Computed values

1. Ba3As2Bi [P-62m, no. 189]: PET-OMAD-S+D3(BJ) (machine-learned potential) ΔHf -0.96 eV/atom
2. InPd2Au2 [C2/m, no. 12]: r2SCAN meta-GGA ΔHf -0.33 eV/atom
3. AuTi4SiN2 [P-6m2, no. 187]: r2SCAN meta-GGA ΔHf -1.27 eV/atom
4. BiSn2Cd2As3 [C2, no. 5]: r2SCAN meta-GGA ΔHf -0.12 eV/atom
5. TiHf2Te3H6 [Cm, no. 8]: DFT-LDA (remark: doubtful: it includes the strain energy of another functional's geometry) ΔHf -0.62 eV/atom
6. SnAl2Fe3 [P-3m1, no. 164]: r2SCAN meta-GGA (remark: doubtful) ΔHf 0.11 eV/atom
7. Ti2GeSSe5 [P3m1, no. 156]: r2SCAN meta-GGA (remark: doubtful: it includes the strain energy of another functional's geometry) ΔHf -0.93 eV/atom
8. AlGaAsSb [P3m1, no. 156]: HSE06 hybrid DFT (remark: doubtful: it includes the strain energy of another functional's geometry) ΔHf -0.38 eV/atom
9. Cs4ZnSb2 [R-3m]: PET-MAD-S 1.6 (machine-learned potential) ΔHf -0.60 eV/atom
10. AlTlS2 [I-4m2, no. 119]: DFT-LDA (remark: doubtful: it includes the strain energy of another functional's geometry) ΔHf -0.88 eV/atom
11. GaYF6 [Fm-3m, no. 225]: r2SCAN meta-GGA ΔHf -3.67 eV/atom
12. CuAu5 [P4/mmm, no. 123]: PET-OMat-S (machine-learned potential) ΔHf -0.03 eV/atom
13. Al8YSc3 [P3m1, no. 156]: GGA-PBEsol ΔHf -0.50 eV/atom
14. ReWSe3Te [P3m1, no. 156]: rVV10 ΔHf -0.14 eV/atom
15. Sc4GeSe2Te [P2/m, no. 10]: GGA-PBEsol ΔHf -1.39 eV/atom
16. GaTaO4 [Cmmm]: HSE06 hybrid DFT (remark: doubtful: it includes the strain energy of another functional's geometry) ΔHf -2.54 eV/atom
17. ZnAuZr2 [P4/mmm, no. 123]: AM05 ΔHf -0.39 eV/atom
18. MgPbSSe [C2/m, no. 12]: GGA-PBEsol ΔHf -0.84 eV/atom
19. GaBa3O [Pm-3m, no. 221]: GGA-PBEsol ΔHf -1.21 eV/atom
20. TeOCl2 [Pca2_1, no. 29]: r²SCAN+D3(BJ) (remark: doubtful: it relaxed to a cell whose proportions differ from the given one's by over 8%) ΔHf -0.87 eV/atom
21. Na2BaSrSb2 [P-4m2]: SevenNet-l3i5 (machine-learned potential) ΔHf -0.77 eV/atom
22. V2HfCN2 [I4mm, no. 107]: HSE06 hybrid DFT ΔHf -1.08 eV/atom
23. InTlCuAgSe4 [I-4, no. 82]: PET-OMat-S (machine-learned potential) ΔHf -0.32 eV/atom
24. YLi3As2 [P-3m1, no. 164]: WC ΔHf -1.02 eV/atom
25. NbTiHf2Ge2 [P-4m2, no. 115]: WC (remark: doubtful: it includes the strain energy of another functional's geometry) ΔHf -0.71 eV/atom
26. Co4AlTa [F-43m, no. 216]: r2SCAN meta-GGA ΔHf -0.09 eV/atom
27. CsRb3S2 [P-4m2]: GGA-PBEsol ΔHf -1.05 eV/atom
28. Ti3GeN4O2 [P1]: GGA-PBEsol ΔHf -1.53 eV/atom
29. Rh3TiSc2 [P4/mmm, no. 123]: GGA-PBEsol ΔHf -0.91 eV/atom
30. NiLiCsF6 [P312, no. 149]: r2SCAN meta-GGA ΔHf -2.44 eV/atom
31. PtPd2Zn [Pmmm]: PET-MAD-S 1.6 (machine-learned potential) ΔHf -0.37 eV/atom
32. ZrSi2C3 [Imm2, no. 44]: BEEF-vdW ΔHf -0.09 eV/atom